Calculated properties

At the r2SCAN meta-GGA level, an In atom (bonded to 5 O; 2.62 Å from the defect) at interstitial H (charge -1; as a hydroxyl; nearest metals In at 2.6 Å, In at 2.7 Å, Ga at 2.8 Å, In at 2.8 Å and In at 3.0 Å) in amorphous In-Ga mixed oxide with a molar In-to-Ga ratio of 1:1 (remark: such values missed their lab check, which had only other elements; a learned potential made the glass; the structure isn't a minimum in HSE06; metals trap two of the electrons, and in HSE06 such forms are almost never as stable as charge +1; includes a lasting rearrangement of the glass; the sign means little, as η is near 1) shows a ¹¹⁵In C_Q of 295 MHz and an asymmetry η_Q of the quadrupole coupling tensor of 0.98.
At the LAK on r2SCAN geometries level, an In atom (bonded to 5 O; to 6 O without the defect; 2.29 Å from the defect) at an O vacancy (charge +2; the missing O was bonded to 4 In; nearest metals In at 2.3 Å, In at 2.4 Å, In at 2.4 Å, In at 2.8 Å and In at 3.4 Å) in amorphous In-Ga-Zn oxide (In:Ga:Zn = 10:1:1) (remark: such values missed their lab check, which had only other elements; a learned potential made the glass) shows a ¹¹⁵In C_Q of 288 MHz.
At the r2SCAN meta-GGA level, an In atom (bonded to 6 O at 2.02 to 2.36 Å) in amorphous In-Ga mixed oxide with a molar In-to-Ga ratio of 1:2 (pristine, quenched model 1) (remark: such values missed their lab check, which had only other elements; a learned potential made the glass) shows a ¹¹⁵In C_Q of -328 MHz and an asymmetry η_Q of the quadrupole coupling tensor of 0.63.
According to LAK on r2SCAN geometries, an In atom (bonded to 5 O; to 6 O without the defect; 2.80 Å from the defect) at an O vacancy holding one H (charge +1; as H on metal; the missing O was bonded to 3 In; nearest metals In at 2.3 Å, In at 2.7 Å, In at 2.8 Å, In at 2.8 Å and In at 3.6 Å) in amorphous In2O3 (a-In2O3) (remark: such values missed their lab check, which had only other elements; a learned potential made the glass) has a ¹¹⁵In C_Q of 367 MHz.
According to HSE06 on r2SCAN geometries, an In atom (bonded to 5 O at 2.06 to 2.19 Å) in InGaZnO4 in a low-density amorphous state at 5.53 g/cm³ (pristine, quenched model 8) (remark: such values missed their lab check, which had only other elements; a learned potential made the glass) has a ¹¹⁵In C_Q of 219 MHz.
At the LAK on r2SCAN geometries level, an In atom (bonded to 5 O and 1 H; to 6 O without the defect; 2.20 Å from the defect) at an O vacancy holding one H (charge +1; as H on metal; the missing O was bonded to 3 In and 1 Zn; nearest metals Zn at 2.0 Å, In at 2.2 Å, In at 2.2 Å, In at 2.7 Å and Zn at 3.3 Å) in amorphous In-Zn oxide (In:Zn = 1:1) (remark: such values missed their lab check, which had only other elements; a learned potential made the glass) shows a ¹¹⁵In C_Q of -177 MHz.
At the LAK on r2SCAN geometries level, an In atom (bonded to 5 O at 2.05 to 2.23 Å) (the higher in coupling of 2 such) in amorphous In-Zn mixed oxide with a molar In-to-Zn ratio of 5:1 (pristine, quenched model 2) (remark: such values missed their lab check, which had only other elements; a learned potential made the glass) shows a ¹¹⁵In C_Q of 205 MHz.
According to HSE06 on r2SCAN geometries, an In atom (bonded to 6 O; 3.46 Å from the defect) at interstitial H (charge -1; as H on metal; nearest metals In at 1.8 Å, In at 2.1 Å, In at 3.1 Å, In at 3.5 Å and In at 3.7 Å) in amorphous In-Ga mixed oxide with a molar In-to-Ga ratio of 3:1 (remark: such values missed their lab check, which had only other elements; a learned potential made the glass; usually not the lowest form at this charge) has a ¹¹⁵In C_Q of -238 MHz.
According to HSE06 on r2SCAN geometries, an In atom (bonded to 6 O at 2.06 to 2.42 Å) in amorphous mixed oxide of indium, gallium and zinc in the atomic proportions 3:1:2 (pristine, quenched model 1) (remark: such values missed their lab check, which had only other elements; a learned potential made the glass) has a ¹¹⁵In C_Q of -240 MHz.
At the LAK on r2SCAN geometries level, an In atom (bonded to 5 O; to 6 O without the defect; 2.62 Å from the defect) at an O vacancy (charge +2; the missing O was bonded to 2 In and 2 Zn; nearest metals Zn at 2.3 Å, In at 2.6 Å, Zn at 2.8 Å, In at 2.8 Å and Ga at 3.1 Å) in amorphous In-Ga-Zn oxide (In:Ga:Zn = 5:1:3) (remark: such values missed their lab check, which had only other elements; a learned potential made the glass; includes a lasting rearrangement of the glass) shows a ¹¹⁵In C_Q of 201 MHz.
At the r2SCAN meta-GGA level, an In atom (neighbours O at 2.06, 2.17, 2.22, 2.24 and 2.40 Å; H at 1.80 Å; nearest metal Ga at 3.20 Å; 1.8 Å from the defect) at an O vacancy holding one H (charge +1; as H on metal; the missing O was bonded to 2 In and 2 Ga; nearest metals In at 2.0 Å, Ga at 2.3 Å, In at 2.3 Å, Ga at 2.4 Å and In at 2.9 Å) in amorphous In-Ga-Zn oxide (In:Ga:Zn = 3:2:1) (remark: such values missed their lab check, which had only other elements; a learned potential made the glass) shows a ¹¹⁵In C_Q of -340 MHz and an asymmetry η_Q of the quadrupole coupling tensor of 0.88.
According to HSE06 on r2SCAN geometries, an In atom (bonded to 5 O; 2.65 Å from the defect) at interstitial H (charge -1; as a hydroxyl; nearest metals Zn at 2.3 Å, Zn at 2.4 Å, Ga at 2.5 Å, In at 2.7 Å and In at 3.0 Å) in amorphous mixed oxide of indium, gallium and zinc in the atomic proportions 1:2:1 (remark: such values missed their lab check, which had only other elements; a learned potential made the glass; metals trap two of the electrons, and in HSE06 such forms are almost never as stable as charge +1; the sign means little, as η is near 1) has a ¹¹⁵In C_Q of -121 MHz.
According to HSE06 on r2SCAN geometries, an In atom (bonded to 5 O at 2.08 to 2.25 Å) in amorphous mixed oxide of indium, gallium and zinc in the atomic proportions 4:1:1 (pristine, quenched model 2) (remark: such values missed their lab check, which had only other elements; a learned potential made the glass; the sign means little, as η is near 1) has a ¹¹⁵In C_Q of -143 MHz.
At the r2SCAN meta-GGA level, an In atom (bonded to 6 O at 2.07 to 2.31 Å) in amorphous mixed oxide of indium, gallium and zinc in the atomic proportions 2:2:1 (pristine, quenched model 2) (remark: such values missed their lab check, which had only other elements; a learned potential made the glass) shows a ¹¹⁵In C_Q of 151 MHz and an asymmetry η_Q of the quadrupole coupling tensor of 0.88.
At the LAK on r2SCAN geometries level, an In atom (bonded to 5 O; to 6 O without the defect; 2.52 Å from the defect) at an O vacancy (charge +2; the missing O was bonded to 4 In; nearest metals In at 2.1 Å, In at 2.5 Å, In at 2.6 Å, In at 2.7 Å and Zn at 3.6 Å) in amorphous mixed oxide of indium, gallium and zinc in the atomic proportions 2:1:1 (remark: such values missed their lab check, which had only other elements; a learned potential made the glass) shows a ¹¹⁵In C_Q of 319 MHz.